Q: What does LAK on r2SCAN geometries give for a Zn atom (with a share of the trapped electrons; neighbours O at 1.95, 1.99 and 2.08 Å; nearest metal Zn at 2.48 Å; 1.68 Å from the defect) at an O vacancy (charge 0; the missing O was bonded to 4 Zn; nearest metals Zn at 1.6 Å, Zn at 1.7 Å, Zn at 1.8 Å, Zn at 2.4 Å and Zn at 3.4 Å) in a-InZnO (In:Zn = 1:2) (remark: such values missed their lab check; a learned potential made the glass; the sign means little, as η is near 1)?
A: The quadrupole coupling C_Q of ⁶⁷Zn is 16.8 MHz and the field-gradient asymmetry η is 0.97.

Task: estimate the r2SCAN result for a Zn atom (neighbours O at 1.93, 1.96, 1.99 and 2.04 Å; nearest metal Ga at 2.97 Å; 2.04 Å from the defect) at an O vacancy (charge +2; the missing O was bonded to 1 In and 2 Zn; nearest metals Zn at 2.0 Å, In at 2.2 Å, Zn at 2.4 Å, Ga at 2.7 Å and Ga at 2.7 Å) in InGaZnO4 in the amorphous state (remark: such values missed their lab check; a learned potential made the glass).
Answer: quadrupole coupling C_Q of ⁶⁷Zn 23.3 MHz and field-gradient asymmetry η 0.42

Task: estimate the LAK on r2SCAN geometries result for a Zn atom (bonded to 3 O; to 4 O without the defect; 2.73 Å from the defect) at an O vacancy holding one H (charge -1; as H on metal; the missing O was bonded to 1 Ga and 3 Zn; nearest metals Ga at 1.6 Å, Zn at 1.8 Å, Zn at 2.1 Å, Zn at 2.7 Å and Ga at 3.2 Å) in a-GaZnO (Ga:Zn = 1:5) (remark: such values missed their lab check; a learned potential made the glass; metals trap two of the electrons, and in HSE06 such forms are almost never as stable as charge +1).
Answer: quadrupole coupling C_Q of ⁶⁷Zn 59.0 MHz

Task: estimate the HSE06 on r2SCAN geometries result for a Zn atom (bonded to 4 O; 3.49 Å from the defect) at interstitial H (charge -1; as H on metal; nearest metals Zn at 1.6 Å, In at 1.9 Å, In at 2.3 Å, Zn at 3.0 Å and Zn at 3.5 Å) in a-InGaZnO (In:Ga:Zn = 3:1:1) (remark: such values missed their lab check; a learned potential made the glass; usually not the lowest form at this charge).
Answer: quadrupole coupling C_Q of ⁶⁷Zn -16.6 MHz

Task: estimate the HSE06 on r2SCAN geometries result for a Zn atom (bonded to 4 O at 1.88 to 2.08 Å) in a-InGaZnO (In:Ga:Zn = 5:1:6) (melt-quench model no. 5, without defects) (remark: such values missed their lab check; a learned potential made the glass).
Answer: quadrupole coupling C_Q of ⁶⁷Zn -22.4 MHz

Q: What does HSE06 on r2SCAN geometries give for a Zn atom (bonded to 4 O; 3.80 Å from the defect) at an O vacancy holding one H (charge -1; as H on metal; the missing O was bonded to 1 Ga and 2 Zn; nearest metals Zn at 1.5 Å, Zn at 2.1 Å, Ga at 2.7 Å, Ga at 2.9 Å and Ga at 3.4 Å) in a-GaZnO (Ga:Zn = 1:1) (remark: such values missed their lab check; a learned potential made the glass; metals trap two of the electrons)?
A: The quadrupole coupling C_Q of ⁶⁷Zn is -18.8 MHz.

Task: estimate the HSE06 on r2SCAN geometries result for a Zn atom (bonded to 4 O; 3.88 Å from the defect) at an O vacancy (charge 0; the missing O was bonded to 1 Ga and 3 Zn; nearest metals Zn at 1.7 Å, Zn at 1.8 Å, Zn at 1.9 Å, Ga at 3.0 Å and Zn at 3.2 Å) in a-GaZnO (Ga:Zn = 1:2) (remark: such values missed their lab check; a learned potential made the glass; includes a lasting rearrangement of the glass).
Answer: quadrupole coupling C_Q of ⁶⁷Zn -19.1 MHz

Task: estimate the r2SCAN result for a Zn atom (bonded to 5 O; to 4 O without the defect; 2.70 Å from the defect) at interstitial H (charge -1; as a hydroxyl; nearest metals Zn at 2.4 Å, Zn at 2.4 Å, Zn at 2.7 Å, Zn at 2.7 Å and Zn at 3.0 Å) in a-InZnO (In:Zn = 1:5) (remark: such values missed their lab check; a learned potential made the glass; it may ionize in a larger cell; metals trap two of the electrons, and in HSE06 such forms are almost never as stable as charge +1; includes a lasting rearrangement of the glass; the sign means little, as η is near 1).
Answer: quadrupole coupling C_Q of ⁶⁷Zn 20.5 MHz and field-gradient asymmetry η 0.92